Formula	Space group	System	Functional	Remark	Result
gas-phase reaction Ta(CH3O)5 → TaH(CH3O)4 + HCHO	-	-	RPBE//PBE0-D3(BJ)	not checked against measurements	298 K enthalpy of reaction 168.1 kJ mol⁻¹
NiAl(110) (clean surface)	-	C atom (in CH3Cl2Si; bonded to 3 H and Si) of reacted SiMeCl3 (split into CH3Cl2Si (on Ni) and Cl (on Al and Ni)), θ = 1.08 nm⁻²	RPBE ΔSCF on r²SCAN+rVV10 geometries	not checked against measurements; other products may be lower	core-level C 1s binding-energy shift (relative to C bonded to 3 H and Si in gaseous SiMeCl3, after adding the adsorbate-free surface's work function) -2.18 eV
elemental rhodium	Fm-3m	chlorine interstitial at an edge dislocation with Burgers vector b = 1/2⟨110⟩, b = 1/2⟨110⟩, line direction ⟨112⟩, slip plane (111), defect spacing of 9.3 Å along the line	GGA-PBEsol	the same calculation in r2SCAN missed its lab check in other metals	binding energy to the dislocation (positive = attractive) 3.48 eV
dried amorphous SiO2, with strained, exposed Si and 1.4 free OH per nm²	-	band of the Si-O stretch of O bonded to Hf and Si (mixed with the Hf-O stretch of O bonded to Hf and Si; one mode per cell) at the reacting site after the step O-H* + HfCl4 → O-HfCl3* + HCl, 1.5 nm² cell	rev-vdW-DF2	such values missed their lab check in r2SCAN+rVV10; one small patch, and a learned potential made the glass; the product may have lower forms	harmonic wavenumber 994 1/cm
HBr-modified wurtzite ZnO(10-10) (6.0 molecules/nm² adsorbed on the clean surface)	-	periodic surface cell, 1.34 nm² in area	r²SCAN+rVV10	a rebuilt layer, which a real surface needn't reach; from a provisional projection	initial-state average ICOHP of the back bonds to Zn left unbroken, for surface O that gains 1 added H neighbors -2.48 eV; back-bond strength as mean ICOHP after modification, intact O–Zn bonds of surface O bonded to 1 added H -1.73 eV
bare W(110)	-	ordered monolayer of the sulfonic acid C8H18O3S (R-SO3H → RSO3* + ½ H2, R = octyl)	rev-vdW-DF2	this kind of calculation missed its lab check	surface density that minimises the energy per adsorbed molecule (3.54, 4.04 and 4.72 compared) 4.72 molecules/nm²
underdense amorphous InGaZnO4 of density 5.53 g/cm³	-	O atom (bonded to 2 In and 1 Ga at 1.89 to 2.16 Å), quenched sample no. 6, free of defects	r²SCAN with semicore states	such values missed their lab check; a learned potential made the glass	¹⁷O quadrupolar coupling constant C_Q 5.00 MHz
ZrN	Fm-3m	H trapped at a vacancy of N, H next to 6 Zr, including the vacancy's formation, H taken from H2 gas, removed N referred to the pure element	PBEsol on rescaled r²SCAN geometries	not checked against measurements	solution energy without ZPE correction 2.70 eV; solution energy including r2SCAN zero-point energy 2.72 eV
amorphous In-Ga-Zn-O (In:Ga:Zn = 1:1:2)	-	Zn atom (bonded to 4 O at 1.87 to 2.17 Å), quenched sample no. 1, free of defects	r²SCAN with semicore states	such values missed their lab check; a learned potential made the glass; the sign means little, as η is near 1	QCC C_Q for Zn-67 29.1 MHz
diamond cubic Si	Fd-3m	Bi on Si's site, in its lowest form at each charge	HSE	-	CTL (+1/0) referenced to the valence band edge, cell volume changed hydrostatically by -1.5% 1.100 eV; CTL (+1/0) referenced to the valence band edge, cell volume changed hydrostatically by +1.5% 1.138 eV
single Ru adatom on one pseudomorphic layer of Ag grown on Mo(110)	-	-	transition-state theory on PBEsol with r²SCAN+rVV10's prefactor	not checked against measurements; the clean slab's structure differs between functionals; the added element's arrangement is assumed	single-path hopping rate in the most favorable direction at 25 °C 1e+06 s⁻¹; single-path hopping rate in the most favorable direction at 100 °C 1.9e+07 s⁻¹; single-path hopping rate in the most favorable direction at 250 °C 5.5e+08 s⁻¹; single-path hopping rate in the most favorable direction at 400 °C 3.5e+09 s⁻¹
a-BN with sp² hybridization	-	reaction B-N + NH3 → B-NH2 + H-N of one molecule with one B-N bond, for one 1.48 Å B–N bond chosen for its low-energy transition state, attacked B coordinated by 3 N, leaving N by 3 B, B–N–B angles 102° and 143° to that bond	r²SCAN on r²SCAN+rVV10 geometries	the same calculation in r2SCAN+rVV10 missed its lab check on reaction energies; the glass is a bond-switching model; other bonds change too	overall reaction energy from the free gas molecule and guest-free glass to the product (negative if downhill) -2.29 eV